PBEsol ΔSCF on r²SCAN+rVV10 geometries gives a C atom (in C7H20NSi, which has no bond to the surface; bonded to 3 H and Si; one of 3 alike) of reacted SiMe3(NEt2) (turned into C7H20NSi (with H from the slab, with no bond to the surface)) on amorphous SiO2 with 4.1 OH per nm² (coverage 0.69 per nm²) (remark: its lab check passed, but had no case like this; one small patch, and a learned potential made the glass; the surface is metastable, as it has a lower form; other products may be lower) a core-level C 1s binding energy (from the vacuum level of the adsorbate-free surface, calibrated to one measured line) of 290.03 eV.